Calculated properties

Compound, Space group, System, Method, Remark, Result
C-type Dy2O3, -, "Si on Dy's site, on the 24d site with 6 O neighbours at a mean 2.28 Å", DD-RSH-CAM, this charge state isn't settled, "distance from the Si atom to its nearest neighbour, O (charge -3) 1.76 Å; displacement of the Si atom from the lattice site (charge -3) 0.93 Å"
zirconium(IV) oxide, P42/nmc, Si_Zr, DD-RSH-CAM, this charge state isn't settled, "distance from the Si atom to its nearest neighbour, O (charge +4) 1.65 Å; displacement of the Si atom from the lattice site (charge +4) 0.87 Å; distance from the Si atom to its nearest neighbour, O (charge +3) 1.65 Å; displacement of the Si atom from the lattice site (charge +3) 0.81 Å; distance from the Si atom to its nearest neighbour, O (charge 0) 1.67 Å; displacement of the Si atom from the lattice site (charge 0) 0.00 Å"
zincite (zinc monoxide), -, Si_O, DFT (r2SCAN), -, "distance from the Si atom to its nearest neighbour, O (charge +4) 1.65 Å; displacement of the Si atom from the lattice site (charge +4) 2.14 Å; distance from the Si atom to its nearest neighbour, O (charge +2) 1.65 Å; displacement of the Si atom from the lattice site (charge +2) 2.60 Å"
hafnium zirconate, P-1, "Si_Hf, chemically ordered alloy", DFT (r2SCAN), -, "distance from the Si atom to its nearest neighbour, O (charge +4) 1.68 Å; displacement of the Si atom from the lattice site (charge +4) 0.58 Å; distance from the Si atom to its nearest neighbour, O (charge +3) 1.71 Å; displacement of the Si atom from the lattice site (charge +3) 0.44 Å; distance from the Si atom to its nearest neighbour, O (charge +2) 1.65 Å; displacement of the Si atom from the lattice site (charge +2) 0.62 Å"
ferroelectric lithium metatantalate, R3c, Si_Li, DFT (r2SCAN), -, "distance from the Si atom to its nearest neighbour, O (charge +3) 1.79 Å; displacement of the Si atom from the lattice site (charge +3) 0.27 Å"
B-diniobium pentoxide, -, Si_i, hybrid DFT (HSE06), this charge state isn't settled, "distance from the Si atom to its nearest neighbour, O (charge +4) 1.76 Å; distance from the Si atom to its nearest neighbour, O (charge +3) 1.74 Å"
tetragonal rutile tin(IV) oxide, -, Si_O, hybrid DFT (HSE06), this charge state isn't settled, "distance from the Si atom to its nearest neighbour, O (charge +6) 1.63 Å; displacement of the Si atom from the lattice site (charge +6) 2.80 Å; distance from the Si atom to its nearest neighbour, O (charge +4) 1.64 Å; displacement of the Si atom from the lattice site (charge +4) 3.00 Å"
ZnInGaO4, R3m, Si on In's site, hybrid DFT (HSE06), -, "distance from the Si atom to its nearest neighbour, O (charge +1) 1.86 Å; displacement of the Si atom from the lattice site (charge +1) 0.01 Å"